r2SCAN run on La4Ti3O12 (R-3), +2.4% biaxial strain in the (11-20) plane finished: lowest optical phonon at the zone centre (negative if imaginary) = 62.99 cm⁻¹, mean electronic relative permittivity = 5.450, long-wavelength refractive index (mean over directions) = 2.334
optB88-vdW run on ordered W0.5Mo0.5Pt2 (P4/mmm, tetragonal), +0.8% uniaxial strain along [001] finished: density of states within about 0.2 eV of the Fermi level = 0.721 states/eV per atom, energy relative to the unstrained cell = 0.844 meV/atom, uniaxial stress, positive in tension = 2.220 GPa
WC run on Rb2TaSI5 (I4mm) (remark: doubtful) finished: mean electron effective mass = 0.86 electron masses
optB88-vdW run on Ag2AsS3 (Imm2, orthorhombic), -3% biaxial strain in the (100) plane (remark: doubtful) finished: energy relative to the unstrained cell = 8.562 meV/atom
PET-MAD-S 1.6 (machine-learned potential) run on KNaCdSnS4 (I-4, tetragonal) finished: shear modulus (Hill average) = 11.64 GPa, Young's modulus (Hill average) = 30.67 GPa, elastic constant C11 = 67.68 GPa, elastic constant C12 = 28.48 GPa, elastic constant C13 = 21.40 GPa, elastic constant C33 = 22.46 GPa
r2SCAN run on ordered Hf0.5Ti0.5Ag (P4mm, tetragonal) finished: density of states within about 0.2 eV of the Fermi level = 0.553 states/eV per atom, mean Fermi velocity = 4.259 10⁵ m/s, Drude plasma energy (mean over directions) = 4.067 eV, Drude plasma energy (in the basal plane) = 4.364 eV, Drude plasma energy (along c) = 3.398 eV, resistivity times mean free path, ρλ (mean over directions) = 13.81 10⁻¹⁶ Ω m²
rev-vdW-DF2 run on intermetallic Sc2CuGa (P4/mmm, tetragonal) finished: volume = 17.8 Å³ per atom
r2SCAN run on Cs2SrMg2S4 (cesium strontium magnesium sulfide) (C2/m, monoclinic), -0.8% biaxial strain in the (001) plane finished: lowest optical phonon at the zone centre (negative if imaginary) = 39.82 cm⁻¹
HSE06 run on Sr2SnF8 (C2/m) finished: calculated band gap = 6.93 eV
r2SCAN run on intermetallic IrRhAl2 (Cmme, orthorhombic) finished: volume = 13.8 Å³ per atom
r2SCAN+rVV10 run on RuPdZnGa (F-43m) finished: volume = 13.5 Å³ per atom
SevenNet-l3i5 (machine-learned potential) run on intermetallic ScTaIr2 (Pm, monoclinic) (remark: without LO-TO splitting) finished: highest zone-center phonon frequency = 192 cm⁻¹